Within DFT-HSE06, Cu₂C₂N₂SeS (Pc) (2/2 SL) is found to have a hole effective mass mh* harmonically averaged over directions of 0.615 mₑ.
Within DFT-PBEsol, InAgAuCu (P2₁/m) (2/2 SL) is found to have an atomic volume of 16.5 Å3/atom.
PdCoLa₂Ge₄Si₂ (P4mm) (1/1 SL) was studied in DFT-HSE06, where its mean density of states in a window of roughly ±0.4 eV centred on EF equals 0.282 states/eV per atom.
CsSnClBr2 (Amm2) was studied in DFT-PBEsol (remark: doubtful: the gap is so narrow that the bands may be inverted), where its hole effective mass mh* harmonically averaged over directions equals 0.028 mₑ.
Within PET-OMat-S (machine-learned potential), ordered TaAs₀.₅P₀.₅ (Imm2) (1/1 SL) is found to have a ΔEf of -0.72 eV atom⁻¹.
Within PBEsol+DMFT, CrTiLiNaSe₄ (P2) (2/2 SL) is found to have a max. long-lived d moment (PM state) of 3.568 μB and a maximum equal-time d-shell moment of 3.739 μB.
TaNbRu2Co2Pt2 (Pmmm) (2 + 2 superlattice) was studied in DFT-r2SCAN, where its mean density of states in a window of roughly ±0.4 eV centred on EF equals 0.686 states/eV per atom.
GaCo₂Sr (Pmmn) was studied in DFT-r2SCAN (remark: doubtful: the average over energy may be far from the value at the Fermi level itself, and can even change the other way), where its mean density of states in a window of roughly ±0.4 eV centred on EF equals 0.448 states/eV per atom.
ZnMg₃S₂Te₂ (Pmm2) was studied in DFT-HSE06, where its atomic volume equals 26.9 Å3/atom.
Within DFT-r2SCAN, HfFeZn2Ag2 (P-4m2) (2 + 2 superlattice) is found to have a bulk modulus B0 of 113 GPa.
Within DFT-r2SCAN, Sc₃LaAs₂P₂ (Cmm2) (2/2 SL) is found to have an average distance from P to its 6 nearest neighbors of 2.781 angstrom.
CoNb₂ (I4/mcm) was studied in DFT-PBEsol, where its ΔEf equals -0.19 eV atom⁻¹.
Within DFT-HSE06, ordered Nb₃Te₀.₅S₀.₅ (F4₁32) (2/2 SL) is found to have a mean density of states in a window of roughly ±0.4 eV centred on EF of 0.473 states/eV per atom.
Ac₂H₂ClFI₂ (R3m) (2/2 SL) was studied in rVV10, where its ΔEf equals -2.04 eV atom⁻¹.
Within SevenNet-l3i5 (machine-learned potential), CsAg2IBrCl (Amm2) (1 + 1 superlattice) is found to have a Hill shear modulus of 3.73 GPa, a VRH Young's modulus of 9.66 GPa, a maximum zone-centre vibrational frequency of the computational cell of 200.5 cm⁻¹, a Poisson's ratio from the Hill-averaged bulk and shear moduli of 0.296, a polycrystalline P-wave velocity of 1.755 km/s and a vt (polycrystal) of 0.945 km/s.
Within DFT-HSE06, VNiSi (P63/mmc) is found to have a theoretical E_gap of 0.00 eV.